Calculated properties

| Crystal | System | Theory | Remark | Result |
|---|---|---|---|---|
| a-InGaZnO (In:Ga:Zn = 5:1:6) | Zn atom (bonded to 4 O at 1.93 to 2.02 Å), defect-free, melt-quenched sample 1 | LAK on r²SCAN geometries | such values missed their lab check; a learned potential made the glass; the sign means little, as η is near 1 | C_Q (e²qQ/h) of ⁶⁷Zn -14.6 MHz |
| a-InGaZnO (In:Ga:Zn = 1:1:4) | Zn atom (bonded to 4 O; 2.28 Å from the defect) at an O vacancy holding two H (charge +2; as one H on metal and a hydroxyl; the missing O was bonded to 4 Zn; nearest metals Zn at 2.0 Å, Zn at 2.3 Å, Zn at 2.3 Å, Zn at 2.3 Å and Zn at 3.5 Å) | LAK on r²SCAN geometries | such values missed their lab check; a learned potential made the glass | C_Q (e²qQ/h) of ⁶⁷Zn 38.5 MHz |
| low-density amorphous InGaZnO4 (4.75 g/cm³) | Zn atom (bonded to 4 O at 1.90 to 2.01 Å), defect-free, melt-quenched sample 8 | r2SCAN | such values missed their lab check; a learned potential made the glass | C_Q (e²qQ/h) of ⁶⁷Zn -12.8 MHz; electric-field-gradient (EFG) asymmetry η 0.67 |
| amorphous indium-zinc oxide (1:2 In:Zn) | Zn atom (bonded to 4 O at 1.91 to 2.07 Å), defect-free, melt-quenched sample 1 | r²SCAN with semicore states | such values missed their lab check; a learned potential made the glass; the sign means little, as η is near 1 | C_Q (e²qQ/h) of ⁶⁷Zn -20.0 MHz |
| amorphous Ga-Zn oxide (Ga:Zn = 1:1) | Zn atom (neighbours O at 1.93, 2.00 and 2.01 Å; H at 1.69 and 2.09 Å; nearest metal Ga at 3.11 Å; 1.69 Å from the defect) at an O vacancy holding two H (charge 0; as two H on metals; the missing O was bonded to 2 Ga and 1 Zn; nearest metals Ga at 1.8 Å, Zn at 1.9 Å, Ga at 2.2 Å, Zn at 3.2 Å and Ga at 3.2 Å) | HSE06 on r²SCAN geometries | such values missed their lab check; a learned potential made the glass | C_Q (e²qQ/h) of ⁶⁷Zn -11.5 MHz; electric-field-gradient (EFG) asymmetry η 0.22 |
| a-InGaZnO (In:Ga:Zn = 1:1:2) | Zn atom (bonded to 5 O; 3.16 Å from the defect) at interstitial H (charge -1; as H on metal; nearest metals In at 1.8 Å, In at 1.9 Å, Zn at 2.2 Å, Zn at 2.9 Å and Zn at 3.2 Å) | r2SCAN | such values missed their lab check; a learned potential made the glass; usually not the lowest form at this charge; includes a lasting rearrangement of the glass | C_Q (e²qQ/h) of ⁶⁷Zn -6.5 MHz; electric-field-gradient (EFG) asymmetry η 0.52 |
| amorphous indium-zinc oxide (1:5 In:Zn) | Zn atom (bonded to 3 O; 2.37 Å from the defect) at interstitial H (charge +1; as a hydroxyl; nearest metals Zn at 2.4 Å, Zn at 2.4 Å, Zn at 2.4 Å, Zn at 2.5 Å and Zn at 2.5 Å) | r2SCAN | such values missed their lab check; a learned potential made the glass | C_Q (e²qQ/h) of ⁶⁷Zn 49.0 MHz; electric-field-gradient (EFG) asymmetry η 0.33 |
| amorphous indium-zinc oxide (1:1 In:Zn) | Zn atom (bonded to 4 O; 3.37 Å from the defect) at an O vacancy holding one H (charge -1; as H on metal; the missing O was bonded to 1 In and 3 Zn; nearest metals Zn at 1.8 Å, Zn at 2.1 Å, In at 2.2 Å, Zn at 2.4 Å and Zn at 3.3 Å) | HSE06 on r²SCAN geometries | such values missed their lab check; a learned potential made the glass; it may ionize in a larger cell; metals trap two of the electrons, and in HSE06 such forms are almost never as stable as charge +1 | C_Q (e²qQ/h) of ⁶⁷Zn -11.4 MHz |